Simulation summary

At the TASK on r2SCAN geometries level, Sb-substituted CdTe (F-43m, 1.56% Sb occupancy on the Te site, 2.3×10²⁰ cm⁻³) (periodic array of neutral dopants, at the undoped r2SCAN+rVV10 lattice, no spin-orbit coupling) (remark: not checked against measurements; its carriers are neither clearly free nor bound; the valence band edge is ill-defined) shows a mean energy of the Sb p level in the valence band (above the valence band edge) of -0.13 eV, a bottom of the Sb p level in the valence band (above the valence band edge) of -0.20 eV, a top of the Sb p level in the valence band (above the valence band edge) of -0.06 eV, a filling of the Sb p level in the valence band of 100 % and a share on Sb of the Sb p level in the valence band of 29 %.